Compound, Space group, System, Functional, Formation energy from the elements [eV atom⁻¹]
MnPd5S, P4/mmm, -, r2SCAN+rVV10, -0.36
Li16Mn7MoTe8O48, R3, -, r2SCAN+U, -1.76
ScAsO3, R3m, -, DFT (r2SCAN), -2.52
ScMn2Ga5, I4/mmm, -, DFT (r2SCAN), -0.37
YIrGa3, Pm-3m, -, DFT (r2SCAN), -0.74
Sc10NS13, Pm, NSP calculation, DFT (r2SCAN), -2.14
Au3Sn, I4/mmm, -, DFT (r2SCAN), 0.01
Ca7Ag16CuSe16, Cm, -, r2SCANh, -0.91